First-principles data

| Crystal | Symmetry | System | Functional | Remark | Surface energy σ [J m-2] |
|---|---|---|---|---|---|
| ZrTiVMn3 | P63mc, no. 186 | (11-23)-oriented surface, treated as non-magnetic | DFT (PBEsol) | - | 2.99 |
| NaAlTe2 | P3121, no. 152 | (01-11)-oriented surface | r2SCAN meta-GGA | perhaps lowered by a distortion | 0.32 |
| Te2SeO9 | P-3c1 | (01-14) surface | r2SCAN+rVV10 | - | 1.32 |
| LiBaLaTeS2 | Pnma, no. 62 | (100)-oriented surface | r2SCAN meta-GGA | - | 0.34 |
| ScPtAs | F-43m, no. 216 | (111)-oriented surface | r2SCAN meta-GGA | - | 1.58 |
| Ho2In3 | P4/m | (210) surface | r2SCAN meta-GGA | - | 0.94 |
| TaCo6Zn | Fm-3m, no. 225 | (100)-oriented surface | r2SCAN meta-GGA | - | 2.33 |
| HgCdSe2 | I-42d | (102) surface | r2SCAN+rVV10 | - | 0.39 |